Simulation summary

According to optB88-vdW//r2SCAN+rVV10, tetrakis(ethylmethylamido)hafnium adsorbed on hydroxylated α-cristobalite SiO₂(101) (4.9 single silanols/nm²) (1.63 nm² of surface per supercell) (remark: not checked against measurements) has a molecular adsorption energy (negative if bound) of -1.46 eV.
According to rev-vdW-DF2//r2SCAN+rVV10, MoO2Br2 adsorbed on a full inhibitor layer of butanethiol (bound by BuSH → C4H9S* + ½ H2; 6.1 per nm²) on bare W(110) (1.48 nm² cell) (remark: not checked against measurements; the adsorbed precursor is ionized, so this holds only at about one per cell) has a molecular adsorption energy (negative if bound) of -0.68 eV.